Simulation summary

A C atom (in C14H17Ru; bonded to H and 2 C, and to Ir of the surface; one of 2 alike) of reacted Ru(EtCp)2 (split into C14H17Ru (on Ir) and H (on Ir)) on bare Ir(111) (coverage 0.98 per nm²) was studied in PBEsol ΔSCF on r2SCAN+rVV10 geometries (remark: not checked against measurements; other products may be lower), where its C 1s BE shift from Ru(EtCp)2 vapor (reference atom: C bonded to H, 2 C and Ru, with heavy neighbors at 1.43, 1.43 and 2.18 Å), with the work function of the surface before adsorption added equals -0.12 eV.

Within r2SCAN ΔSCF on r2SCAN+rVV10 geometries, a C atom (bonded to 2 H, O and C) of intact adsorbed BuOH on Mo(110) (clean surface) (areal coverage of 0.89 per square nanometer) (remark: not checked against measurements) is found to have a core-level C 1s binding-energy shift (relative to C bonded to 2 H, O and C in gaseous BuOH, after adding the adsorbate-free surface's work function) of -0.64 eV, an initial-state part of the C 1s shift (relative to C bonded to 2 H, O and C in gaseous BuOH, after adding the adsorbate-free surface's work function) of 1.71 eV and a final-state (screening) part of the C 1s shift (relative to C bonded to 2 H, O and C in gaseous BuOH, after adding the adsorbate-free surface's work function) of -2.35 eV.

Within RPBE ΔSCF on r2SCAN+rVV10 geometries, a C atom (bonded to 2 H, O and C) of intact adsorbed SiMe3(OEt) on Ru(0001) (clean surface) (areal coverage of 0.99 per square nanometer) (remark: not checked against measurements; at best metastable, as a reacted form is lower) is found to have a core-level C 1s binding-energy shift (relative to C bonded to 2 H, O and C in gaseous SiMe3(OEt), after adding the adsorbate-free surface's work function) of -0.84 eV.

A C atom (bonded to 3 H and N; C-N 1.47 Å; one of 5 alike) of intact adsorbed ZrCp(NMe2)3 on bare α-Al2O3(0001) (coverage 0.73 per nm²) was studied in PBEsol ΔSCF on r2SCAN+rVV10 geometries (remark: not checked against measurements; partly dissociated, with a bond stretched by over 18%; at best metastable, as a reacted form is lower), where its shift in C 1s binding energy from that of C bonded to 3 H and N in tris(dimethylamido)cyclopentadienylzirconium vapour equals -0.36 eV.